According to DFT (r2SCAN), AuGe2 (Pnnm) (remark: metallic, and in good metals electrons carry most of the heat) has a B/G ratio of 3.48, a P-wave velocity VP of 3.50 km s⁻¹, a shear sound velocity of 1.59 km s⁻¹, an average acoustic velocity of 1.80 km s⁻¹, a TD of 198 K and a minimum phonon thermal conductivity of 0.51 W/(m K). According to DFT (r2SCAN), NbPdGe (Pnma) has an intensity reflection coefficient at 450 nm of 48 %, an intensity reflection coefficient at 550 nm of 54 %, an intensity reflection coefficient at 633 nm of 53 % and an intensity reflection coefficient at 650 nm of 52 %.